Calculated properties

Calculations on Ru3Mo2C2N3 [R3m, rhombohedral] (P = 16 GPa) with GGA-PBEsol yield a volume of 9.4 Å³ per atom.
With r²SCAN, we obtain for Sr3Tl [P4/mmm, tetragonal] (at the lattice parameters of Sr3Al) a shear modulus (Hill average) of 12.19 GPa, a Young's modulus (Hill average) of 30.54 GPa, an elastic constant C11 of 40.90 GPa, an elastic constant C12 of 7.51 GPa, an elastic constant C13 of 15.33 GPa and an elastic constant C33 of 28.03 GPa.
With LDA, we obtain for La2Cu2Se5 [P4_2/m, tetragonal] a density of states within about 0.4 eV of the Fermi level of 0.320 states/eV per atom.
Experiment gives Al2S3 (P61) a band gap of 4.1 eV. Calculations on Al2S3 [Pna2_1, orthorhombic] with HSE yield a theoretical smallest direct gap of 2.904 eV and a median energy of the optical transitions of 7.468 eV.
With rVV10, we obtain for Mg3HgN2O [P4/mmm] a volume of 12.3 Å³ per atom.
Calculations on Y6Si2PTe3 [C2/m] with r²SCAN yield a shortest distance from Si to its first shell of neighbours of 2.840 Å and a longest distance from Si to its first shell of neighbours of 2.893 Å.
With r²SCAN, we obtain for Pb2SnHgTe4 [R-3m, rhombohedral] a volume of 32.6 Å³ per atom.
Calculations on V5ReRu4 [P4/mmm, tetragonal] with MACE-MPA-0 (machine-learned potential) yield a volume of 13.7 Å³ per atom.